Calculated properties

CrGa4 (R-3m, rhombohedral), Ti on the Cr site, 1/5 substitution
functional: PET-OMat-S (machine-learned potential)
energy of substitution: 0.55 eV

FeCo2Ga (Fm-3m, cubic), Si on the Co site, 1/16 substitution
functional: r²SCAN
energy of substitution: 0.97 eV